1. ZnBi2 in P-3m1, No. 164: vdW-DF2 lowest optical phonon at the zone centre (negative if imaginary) 61.24 cm⁻¹
2. C8H6S2 in P21/c, No. 14: r2SCAN+D3(BJ) lowest optical phonon at the zone centre (negative if imaginary) 35.51 cm⁻¹
3. Pb3Mg3SSe5 in P3m1, No. 156: PET-OMat-S (machine-learned potential) lowest optical phonon at the zone centre (negative if imaginary) 30.18 cm⁻¹
4. Ni3CuO in Pm-3m: WC lowest optical phonon at the zone centre (negative if imaginary) 138.2 cm⁻¹